Computed values

Q: What does r²SCAN give for HgSb2 [P-3m1]?
A: The plasma energy ħω_p (r2SCAN) is 5.11 eV, the line resistivity at 8 nm linewidth and 300 K (square cross-section, r2SCAN) is 48.8 μΩ cm, the phonon-limited resistivity at 77 K from the Ziman formula (r2SCAN) is 7.97 μΩ cm, the Drude relaxation time at 300 K (r2SCAN) is 5.4 fs, the temperature coefficient of the phonon-limited resistivity at 300 K in r2SCAN is 0.340 % per K and the ρ_max/ρ_min over crystal directions in r2SCAN is 1.37.

Q: What does r²SCAN give for Ga3PdSc3 [Cmcm]?
A: The incompressibility is 96 GPa.

Q: What does Boltzmann equation in the hybrid HSE06 give for CsS3ScZn [Cmcm]?
A: The ratio of coherences' conductivity κC to total lattice thermal conductivity at 300 K (Boltzmann equation, HSE06) is 6.40 %, the lattice thermal conductivity anisotropy ratio κ_max/κ_min at 300 K (BTE, HSE06) is 4.34, the lattice thermal conductivity along the least conductive direction at 300 K (BTE, HSE06) is 0.82 W/(m K), the phonon ⟨Γ/ω⟩ at 300 K (HSE06, BTE) is 2.42 % and the HSE06 lattice thermal conductivity κ_lat at 300 K, averaged over x, y and z is 2.21 W/(m K).

Q: What does r2SCAN, for the best-conducting or the mean polarisation give for ZrSb [Cmcm] (remark: above a zero of ε1 at 0.32 eV that is too damped to count)?
A: The ħω_p of the lowest plasmon (most conductive polarisation or polarisation average) is 17.06 eV.